Simulation summary

Within binary-encounter-Bethe (BEB) theory on Hartree-Fock orbitals with an ωB97M-V threshold, gaseous Mo(OAc)2 (name: bis(acetato)molybdenum) (remark: not checked against measurements; Hartree-Fock's electronic state may differ from DFT's) is found to have an ionization rate constant K_iz for Maxwellian electrons at T_e = 2 eV of 3.6e-16 m³/s, an ionization rate constant K_iz for Maxwellian electrons at T_e = 3 eV of 2.7e-15 m³/s, an ionization rate constant K_iz for Maxwellian electrons at T_e = 5 eV of 1.8e-14 m³/s and an ionization rate constant K_iz for Maxwellian electrons at T_e = 10 eV of 1.1e-13 m³/s.
gaseous B(allyl)Me2 (name: (allyl)dimethylborane) was studied in binary-encounter-Bethe (BEB) theory on Hartree-Fock orbitals with an ωB97M-V threshold (remark: not checked against measurements), where its ionization rate constant K_iz for Maxwellian electrons at T_e = 2 eV equals 3.2e-16 m³/s, its ionization rate constant K_iz for Maxwellian electrons at T_e = 3 eV equals 2.6e-15 m³/s, its ionization rate constant K_iz for Maxwellian electrons at T_e = 5 eV equals 1.8e-14 m³/s and its ionization rate constant K_iz for Maxwellian electrons at T_e = 10 eV equals 9.9e-14 m³/s.
Within binary-encounter-Bethe (BEB) theory on Hartree-Fock orbitals with an ωB97M-V threshold, gaseous InMe(O2CH) (name: (formato)(methyl)indium) (remark: not checked against measurements) is found to have an ionization rate constant K_iz for Maxwellian electrons at T_e = 2 eV of 4e-16 m³/s, an ionization rate constant K_iz for Maxwellian electrons at T_e = 3 eV of 2.5e-15 m³/s, an ionization rate constant K_iz for Maxwellian electrons at T_e = 5 eV of 1.4e-14 m³/s and an ionization rate constant K_iz for Maxwellian electrons at T_e = 10 eV of 7.1e-14 m³/s.
gaseous GaCl2(dmp) (name: dichloro(3-dimethylaminopropyl)gallium) was studied in binary-encounter-Bethe (BEB) theory on Hartree-Fock orbitals with an ωB97M-V threshold (remark: not checked against measurements), where its ionization rate constant K_iz for Maxwellian electrons at T_e = 2 eV equals 4.1e-16 m³/s, its ionization rate constant K_iz for Maxwellian electrons at T_e = 3 eV equals 3.7e-15 m³/s, its ionization rate constant K_iz for Maxwellian electrons at T_e = 5 eV equals 2.7e-14 m³/s and its ionization rate constant K_iz for Maxwellian electrons at T_e = 10 eV equals 1.5e-13 m³/s.
gaseous [GaF3]2 (name: gallium trifluoride dimer) was studied in binary-encounter-Bethe (BEB) theory on Hartree-Fock orbitals with an ωB97M-V threshold (remark: not checked against measurements; its ionization threshold is unsure), where its ionization rate constant K_iz for Maxwellian electrons at T_e = 2 eV equals 1.1e-17 m³/s, its ionization rate constant K_iz for Maxwellian electrons at T_e = 3 eV equals 2.4e-16 m³/s, its ionization rate constant K_iz for Maxwellian electrons at T_e = 5 eV equals 3.4e-15 m³/s and its ionization rate constant K_iz for Maxwellian electrons at T_e = 10 eV equals 3.3e-14 m³/s.
Within binary-encounter-Bethe (BEB) theory on Hartree-Fock orbitals with an ωB97M-V threshold, gaseous RuMe(CO) (name: carbonyl(methyl)ruthenium) (remark: not checked against measurements; Hartree-Fock's electronic state may differ from DFT's) is found to have an ionization rate constant K_iz for Maxwellian electrons at T_e = 2 eV of 5.7e-16 m³/s, an ionization rate constant K_iz for Maxwellian electrons at T_e = 3 eV of 3.6e-15 m³/s, an ionization rate constant K_iz for Maxwellian electrons at T_e = 5 eV of 2e-14 m³/s and an ionization rate constant K_iz for Maxwellian electrons at T_e = 10 eV of 9e-14 m³/s.
Within binary-encounter-Bethe (BEB) theory on Hartree-Fock orbitals with an ωB97M-V threshold, gaseous Nb(SH)5 (name: pentakis(sulfanyl)niobium) (remark: not checked against measurements; Hartree-Fock's electronic state may differ from DFT's) is found to have an ionization rate constant K_iz for Maxwellian electrons at T_e = 2 eV of 7.8e-16 m³/s, an ionization rate constant K_iz for Maxwellian electrons at T_e = 3 eV of 6.2e-15 m³/s, an ionization rate constant K_iz for Maxwellian electrons at T_e = 5 eV of 3.8e-14 m³/s and an ionization rate constant K_iz for Maxwellian electrons at T_e = 10 eV of 1.8e-13 m³/s.
gaseous IrH(chd) (name: (1,3-cyclohexadiene)hydridoiridium) was studied in binary-encounter-Bethe (BEB) theory on Hartree-Fock orbitals with an ωB97M-V threshold (remark: not checked against measurements; Hartree-Fock's electronic state may differ from DFT's), where its ionization rate constant K_iz for Maxwellian electrons at T_e = 2 eV equals 1e-15 m³/s, its ionization rate constant K_iz for Maxwellian electrons at T_e = 3 eV equals 6.3e-15 m³/s, its ionization rate constant K_iz for Maxwellian electrons at T_e = 5 eV equals 3.4e-14 m³/s and its ionization rate constant K_iz for Maxwellian electrons at T_e = 10 eV equals 1.6e-13 m³/s.
gaseous NMe2 (name: dimethylaminyl radical) was studied in binary-encounter-Bethe (BEB) theory on Hartree-Fock orbitals with an ωB97M-V threshold (remark: not checked against measurements; its ionization threshold is unsure), where its ionization rate constant K_iz for Maxwellian electrons at T_e = 2 eV equals 1.2e-16 m³/s, its ionization rate constant K_iz for Maxwellian electrons at T_e = 3 eV equals 1.1e-15 m³/s, its ionization rate constant K_iz for Maxwellian electrons at T_e = 5 eV equals 7.8e-15 m³/s and its ionization rate constant K_iz for Maxwellian electrons at T_e = 10 eV equals 4.5e-14 m³/s.
gaseous HfCl2(NMe2)2 (name: dichlorobis(dimethylamido)hafnium) was studied in binary-encounter-Bethe (BEB) theory on Hartree-Fock orbitals with an ωB97M-V threshold (remark: not checked against measurements; Hartree-Fock's electronic state may differ from DFT's), where its ionization rate constant K_iz for Maxwellian electrons at T_e = 2 eV equals 5.7e-16 m³/s, its ionization rate constant K_iz for Maxwellian electrons at T_e = 3 eV equals 4.6e-15 m³/s, its ionization rate constant K_iz for Maxwellian electrons at T_e = 5 eV equals 3.1e-14 m³/s and its ionization rate constant K_iz for Maxwellian electrons at T_e = 10 eV equals 1.6e-13 m³/s.
Within binary-encounter-Bethe (BEB) theory on Hartree-Fock orbitals with an ωB97M-V threshold, gaseous CH3CF2CH3 (name: 2,2-difluoropropane) (remark: not checked against measurements) is found to have an ionization rate constant K_iz for Maxwellian electrons at T_e = 2 eV of 4.2e-17 m³/s, an ionization rate constant K_iz for Maxwellian electrons at T_e = 3 eV of 5.6e-16 m³/s, an ionization rate constant K_iz for Maxwellian electrons at T_e = 5 eV of 5.6e-15 m³/s and an ionization rate constant K_iz for Maxwellian electrons at T_e = 10 eV of 4.1e-14 m³/s.
Within binary-encounter-Bethe (BEB) theory on Hartree-Fock orbitals with an ωB97M-V threshold, gaseous PMe3 (name: trimethylphosphine) (remark: not checked against measurements) is found to have an ionization rate constant K_iz for Maxwellian electrons at T_e = 2 eV of 4.8e-16 m³/s, an ionization rate constant K_iz for Maxwellian electrons at T_e = 3 eV of 3.2e-15 m³/s, an ionization rate constant K_iz for Maxwellian electrons at T_e = 5 eV of 1.8e-14 m³/s and an ionization rate constant K_iz for Maxwellian electrons at T_e = 10 eV of 9.1e-14 m³/s.